{"formula": "germanium on the gallium site near the interface of SiO2 on polar-face GaN", "case": "at a depth of 3.2 Å in GaN, measured from interface 1 between its Ga face (0001) and SiO2", "xc": "r2SCAN meta-GGA", "remark": "one site in one model; the same calculation in HSE06 missed its lab check", "(+1/0) charge transition level above the VBM of GaN [eV]": 2.24}